Simulation summary

DFT (r2SCAN) predicts that In3Ga2Al3P8 [Cm] (+1.5% biaxial strain in the (001) plane) has a longest Al–neighbour distance in the first coordination sphere of 2.439 Å and a (001) out-of-plane strain of -0.854 %.